Simulation summary

Within rev-vdW-DF2, a free-standing 2D crystal of HfSSe (space group P2/m, No. 10) (2L) is found to have a hole effective mass m_h* harmonically averaged over directions of 0.185 m0. Within mBJ, Sn2GeZnO4 (space group Pm, No. 6) is found to have a hole effective mass m_h* harmonically averaged over directions of 0.710 m0. Within r2SCAN meta-GGA, Cs3RbPt2Cl12 (space group P-4m2, No. 115) (remark: doubtful) is found to have a hole effective mass m_h* harmonically averaged over directions of 3.372 m0. Within PBE+D3(BJ), a free-standing 2D crystal of 2H-SnS2 (space group P-3m1, No. 164) (number of layers: 1) is found to have a hole effective mass m_h* harmonically averaged over directions of 0.461 m0. In2Al2P3As (space group Amm2, No. 38) was studied in r2SCAN meta-GGA, where its hole effective mass m_h* harmonically averaged over directions equals 0.265 m0 and its highest Γ-point phonon frequency of the simulation cell equals 411.8 cm^-1. Within DFT-LDA, a free-standing 2D crystal of monoclinic GeAs (2L) is found to have a hole effective mass m_h* harmonically averaged over directions of 0.606 m0. Within DFT (PBEsol), Pb2LaPO6 (space group Fm-3m) is found to have a hole effective mass m_h* harmonically averaged over directions of 0.441 m0 and a highest Γ-point phonon frequency of the simulation cell of 805.4 cm^-1. Within PBE+D3, MgCdInGa3O8 (space group R3m, No. 160) (remark: doubtful) is found to have a hole effective mass m_h* harmonically averaged over directions of 1.253 m0. Within r2SCAN meta-GGA, K2SiO3 (space group Cmcm, No. 63) (remark: doubtful) is found to have a hole effective mass m_h* harmonically averaged over directions of 1.644 m0. A sheet of GeSe was studied in DFT (PBE), where its hole effective mass m_h* harmonically averaged over directions equals 0.216 m0. A sheet of Sn2S3Se (space group Cm) (2 layers) was studied in PBE+D3(BJ), where its hole effective mass m_h* harmonically averaged over directions equals 0.435 m0. Within PBE+D3(BJ), Hf4S3Se5 (space group Cm, No. 8) is found to have a hole effective mass m_h* harmonically averaged over directions of 0.314 m0. Within DFT (PBEsol), BeZn2S3 (space group P3m1, No. 156) is found to have a hole effective mass m_h* harmonically averaged over directions of 0.432 m0. Within r2SCAN meta-GGA, In3GaTe2Se2 (space group C2, No. 5) is found to have a hole effective mass m_h* harmonically averaged over directions of 0.390 m0. Within r2SCAN+D3(BJ), a sheet of WMoS2Se2 (space group Cm) (3 layers) is found to have a hole effective mass m_h* harmonically averaged over directions of 1.112 m0. AlInN2 (space group R3m) was studied in r2SCAN meta-GGA, where its hole effective mass m_h* harmonically averaged over directions equals 0.415 m0 and its highest Γ-point phonon frequency of the simulation cell equals 732.5 cm^-1. La2AlGaO6 (space group R-3, No. 148) was studied in PBE+D3 (remark: doubtful), where its hole effective mass m_h* harmonically averaged over directions equals 1.640 m0. MgZnCl4 (space group P2/m, No. 10) was studied in LDA (VWN), where its hole effective mass m_h* harmonically averaged over directions equals 1.340 m0. Within RPBE, ScAlO3 (space group R-3c, No. 167) is found to have a hole effective mass m_h* harmonically averaged over directions of 0.954 m0. CuAg3I4 (space group P-43m, No. 215) was studied in DFT (PBE), where its hole effective mass m_h* harmonically averaged over directions equals 0.486 m0, its enthalpy of mixing ΔH_mix from the F-43m end members CuI and AgI equals 4.678 meV per atom, its G_VRH equals 7.46 GPa, its E_Hill equals 20.56 GPa, its highest Γ-point phonon frequency of the simulation cell equals 142.0 cm^-1 and its Poisson's ratio (Hill) equals 0.379. InAl2GaAsPSb2 (space group Cm) was studied in PBE+D3, where its hole effective mass m_h* harmonically averaged over directions equals 0.116 m0. Mo3S4SeTe (space group Cm, No. 8) was studied in r2SCAN+D3(BJ), where its hole effective mass m_h* harmonically averaged over directions equals 0.912 m0. SiC3O8 (space group C2, No. 5) was studied in DFT (PBEsol), where its hole effective mass m_h* harmonically averaged over directions equals 1.787 m0, its G_VRH equals 90.51 GPa, its E_Hill equals 202.9 GPa, its highest Γ-point phonon frequency of the simulation cell equals 1231 cm^-1, its enthalpy of mixing ΔH_mix from the P41212 end members SiO2 and CO2 equals 30.75 meV per atom and its Poisson's ratio (Hill) equals 0.121. HfSnSe2S2 (space group Cm, No. 8) was studied in vdW-DF-cx, where its hole effective mass m_h* harmonically averaged over directions equals 0.307 m0.